{"formula": "rhombohedral La₂CCl", "sg": "R3̄m", "xc": "r2SCAN", "DOS near EF (about ±0.2 eV) [states/eV per atom]": 0.400, "average Fermi velocity [10⁵ m/s]": 4.845, "directionally averaged bare plasma frequency [eV]": 3.504, "in-plane Drude plasma frequency [eV]": 4.106, "bare c-axis plasma frequency ωp,c [eV]": 1.769, "orientation-averaged ρλ product [10⁻¹⁶ Ω m²]": 21.46}
{"formula": "hexagonal ordered Si₀.₅Sn₀.₅", "sg": "P6₃mc", "xc": "HSE06", "theoretical smallest direct gap [eV]": 0.950}